Calculated properties

monoclinic Ni₃AuSn₂Sb (space group Cm) / r²SCAN / cell parameter a: 12.01 Å / b: 4.042 Å / lattice constant c: 5.261 Å / mass density: 10.02 g/cm³ / mean NN distance: 2.566 Å / interaxial angle β in the conventional cell: 108.2 degrees
FeAlSe3 (space group Cmc21) / GGA-PBEsol / atomic volume: 18.5 A^3/atom
Mo5Ge3 (space group I4/mcm), -2.25% uniaxial strain along [110] / r²SCAN / atomic volume: 14.9 A^3/atom
tetragonal TiNbSn₂As₂ (space group P4mm) / PBEsol+DMFT / max. long-lived d moment (PM state): 0.089 μB / maximum instantaneous local moment of a d shell: 1.746 μB / quasiparticle mass enhancement: 1.110
cubic Rh₃Au (space group Pm-3m) / DFT-LDA / DOS near EF (about ±0.2 eV): 1.999 states/eV per atom / mean magnitude of the group velocity on the Fermi surface: 2.844 10⁵ m/s
Mn2B (space group I4/mcm), -3% uniaxial strain along [100] / WC / DOS near EF (about ±0.2 eV): 0.842 states/eV per atom
rock-salt TlCl (space group Fm-3m), (110) plane strained biaxially by +2%, remaining dimensions unchanged / GAM / softest optical mode frequency at q = 0 (negative if unstable): 50.10 cm^-1 / average ε∞: 3.654 / long-wavelength refractive index n∞ averaged over polarisation directions: 1.911; vs measured: unstrained TlCl (Pm-3m): electronic permittivity = 5.1 (square of refractive index), refractive index = 2.247 (at 589 nm, 298 K)
tetragonal Zn₂SiTe₄ (space group I-42m) / r²SCAN (remark: without LO-TO splitting) / maximum zone-center phonon frequency (no LO-TO splitting): 355 cm^-1
triclinic C₄H₅N₃Se (space group P-1) / HSE03+SOC / conduction-band effective mass: 1.86 m0
zinc-blende GaN (space group F-43m), uniaxial strain ∥ [110]: -1.6% / GGA-PBEsol / mass density: 6.159 g/cm³ / mean NN distance: 1.939 Å / shortest N–neighbor distance in the first coordination shell: 1.939 Å / maximum first-shell bond length around nitrogen: 1.946 Å / mean transverse strain ε_trans: 0.410 %; vs measured: unstrained GaN (zincblende, F-43m): density = 6.095 g/cm³
GaAl4P5 (space group I-4m2), on the lattice of GaAl4As5 / r²SCAN / bulk modulus B: 55 GPa
monoclinic LaSc₆InN₈ (space group C2/m) / r²SCAN / formation energy from the elements: -1.72 eV per atom
CaTiF6 (space group Fm-3m), on the lattice of CaWF6 / HSE06+BSE / binding energy of the lowest Q = 0 exciton: 3.869 eV / optical gap (lowest bright exciton): 4.203 eV / 589 nm refractive index with excitonic contributions included: 1.559
orthorhombic CrSi₂ (space group Fddd), shear strain of +3.38% between the [010] and [100] directions / r²SCAN / median of the optical transition energies: 2.624 eV / energy relative to the unstrained structure: 7.617 meV atom⁻¹ / shear stress component: 6.240 GPa
tetragonal Sr₄In₃AuN₄ (space group I4mm), ε_biax = -1.5% in the (001) plane / r²SCAN / atomic volume: 19.7 A^3/atom
hexagonal YGe₂ (space group P6/mmm) / BLYP / DOS near EF (about ±0.2 eV): 0.509 states/eV per atom / mean magnitude of the group velocity on the Fermi surface: 6.264 10⁵ m/s
Y2Mn3CoSi4 (space group P-4m2) / PET-OMat-S (machine-learned potential) / atomic volume: 15.4 A^3/atom
HfTi3N2 (space group Imma) / SevenNet-l3i5 (machine-learned potential) / atomic volume: 13.2 A^3/atom
orthorhombic Pt₇LiCu₄ (space group Pmm2), at the lattice parameters of Ni₇LiCu₄ / GGA-PBEsol / DOS near EF (about ±0.4 eV): 0.508 states/eV per atom
trigonal TaMo₂Si₂C₅ (space group P3m1) / r²SCAN / DOS near EF (about ±0.2 eV): 0.447 states/eV per atom
cubic Ba₃PbO₅ (space group P-43m) / r²SCAN / atomic volume: 21.3 A^3/atom
monoclinic W₄S₃Se₅ (space group Pm), ε_biax = -0.8% in the (001) plane / PET-MAD-S 1.6+D3(BJ) (machine-learned potential) / atomic volume: 19.4 A^3/atom
CaMg5Se6 (space group C2/m) / WC / calculated minimum direct band gap: 2.342 eV
hexagonal TiCr₂AlC₂ (space group P6₃/mmc) / HSEsol / calculated band-gap energy: 0.00 eV